Calculated properties

* wurtzite zinc telluride: GGA-PBEsol ρ 5.732 g cm⁻³, mean nearest-neighbour (NN) spacing 2.627 angstrom, cell parameter a 4.280 angstrom, unit-cell parameter c 7.047 angstrom, Zn-site bond length averaged over the 4 nearest neighbours 2.628 angstrom; vs measured: a = 4.31, c = 7.09 Å (hexagonal high-temperature form, high-temperature form, above 430 C); ZnTe (zincblende, F-43m): density = 5.64 g/cm³
* In<sub>2</sub>SrBa<sub>2</sub>As<sub>4</sub> (C2/m, monoclinic), biaxial ε<sub>∥</sub> = +0.8%, (001) plane: HSE average volume per atom 31 A^3/atom
* copper metavanadate (P-1, triclinic), under uniaxial strain of +2% in the [001] direction, other dimensions fixed: r²SCAN (remark: doubtful) effective mass of electrons 3.68 mₑ
* Ni<sub>3</sub>O (P6<sub>3</sub>22, hexagonal), in the unit cell of Ni<sub>3</sub>N: DFT-LDA net spin moment 0.0 Bohr magnetons per atom
* ZrHfLa<sub>4</sub>O<sub>10</sub> (Amm2, orthorhombic): HSE onset energy of strong light absorption (abs. coeff. 10/μm) 6.228 eV, optical reflectivity at a wavelength of 589 nm 9.963 %, refractive index at a wavelength of 589 nm 1.922, k (589 nm) 0.000, refractive index at a wavelength of 193 nm 2.663, k (193 nm) 0.245
* triclinic silver dimolybdate, +2% equibiaxial strain in (100), other strain components zero: r²SCAN+rVV10 effective mass of electrons 1.94 mₑ
* ZrFe2B4 (Immm): SevenNet-0 (machine-learned potential) bulk modulus B<sub>0</sub> 235 GPa
* PdPtRuSi<sub>3</sub> (P4mm, tetragonal): DFT-LDA D(E) averaged from about 0.2 eV below to about 0.2 eV above E<sub>F</sub> 0.396 states/eV per atom